| compound | space group | theory | ε_s |
|---|---|---|---|
| cubic YOH | F-43m | GGA-PBEsol | 15.4 |